First-principles data

| Crystal | System | Theory | Remark | Highest occupied level relative to that of the polar Pca2_1 film, aligned at the anions [eV] | Conduction band minimum relative to that of the polar Pca21 film (aligned at the anions) [eV] |
|---|---|---|---|---|---|
| antipolar orthorhombic Pbca HfO2 with a lanthanum cation fraction of 6.25% and a compensating oxygen-vacancy concentration of 1.56% of O sites | clamped to the polar phase's (111) plane at -1% biaxial strain, in its own lowest orientation, one quasi-random Hf30La2O63 cell | HSE06 on r²SCAN+rVV10 geometries | not checked against measurements | -0.02 | 0.03 |
| polar Pca2₁ HfO2 containing Nd on 6.25% of cation sites together with compensating O-site vacancies on 1.56% of O sites | clamped to the polar phase's (001) plane at -2% biaxial strain, in its own lowest orientation, one quasi-random Hf30Nd2O63 cell | HSE06 on r²SCAN+rVV10 geometries | not checked against measurements; 4f levels left out | -0.08 | -0.04 |
| cerium-doped ZrO2, antipolar orthorhombic phase (Pbca), dopant concentration 6.25% of cation sites | clamped to the polar phase's (001) plane at +2% biaxial strain, in its own lowest orientation, one quasi-random Zr30Ce2O64 cell | HSE06 on r²SCAN+rVV10 geometries | not checked against measurements | -0.11 | 0.06 |